According to PBE, MgCdCu2O4 (space group Pm) has a net magnetic moment μ of 0.25 μB per atom. According to PBEsol, K$_{3}$MoBr$_{6}$ (space group Fm$\bar{3}$m, no. 225) has a net magnetic moment μ of 0.30 μB per atom. At the PBE level, AuCoAs (space group P$\bar{6}$2m, no. 189) (at a pressure of 7.5 GPa) shows a net magnetic moment μ of 0.29 μB per atom. According to PBEsol, CuZn$_{3}$O$_{4}$ (space group P3m1, no. 156) has a net magnetic moment μ of 0.05 μB per atom. At the r2SCAN level, Ca3CoNb2O9 (space group P1) shows a net magnetic moment μ of 0.20 μB per atom. At the r2SCAN level, ScFe6Ge6 (space group P6/mmm) (spins ferromagnetic) shows a net magnetic moment μ of 1.03 μB per atom. At the PBE level, IrCo$_{2}$NiAl$_{4}$ (space group Pmmm, no. 47) ((001) plane strained biaxially by -2.25%, remaining dimensions unchanged) shows a net magnetic moment μ of 0.05 μB per atom. At the PBE level, Ba2TiRuO6 (space group P4/mmm) (remark: doubtful) shows a net magnetic moment μ of 0.07 μB per atom.